HSE06-D3//r2SCAN+rVV10 run on Pt(MeCp)Me3 adsorbed on hydroxylated hexagonal La2O3(0001), with 10.0 OH per nm², coverage 0.83 per nm², intact (remark: not checked against measurements; one of several forms of this termination; the surface is metastable, as it has a lower form) finished: adsorption energy (negative if bound) = -1.04 eV
HSE06-D3//r2SCAN+rVV10 run on Ga(NMe2)3 adsorbed on α-cristobalite SiO2(101) with 4.9 single silanols per nm², coverage 0.61 per nm², intact (remark: the same calculation in r2SCAN+rVV10 missed its lab check; counts from the monomer, though the vapour can be largely dimers; at best metastable, as a reacted form is lower in r2SCAN+rVV10) finished: adsorption energy (negative if bound) = -1.40 eV
RPA+rSE@PBEsol//r2SCAN+rVV10 run on SiMe3(NMe2) adsorbed on amorphous Si3N4 with 4.3 NH2 and 4.3 NH per nm², coverage 0.86 per nm², intact (remark: not checked against measurements; one small patch, and a learned potential made the glass; the surface is metastable, as it has a lower form) finished: adsorption energy (negative if bound) = -0.64 eV
rev-vdW-DF2 run on Hf(NEtMe)4 adsorbed on TiN(111), with a full layer of O in the places of the next N, and H on one O in three, coverage 0.62 per nm², intact (remark: not checked against measurements; an idealized termination; at best metastable, as a reacted form is lower in r2SCAN+rVV10) finished: adsorption energy (negative if bound) = -0.95 eV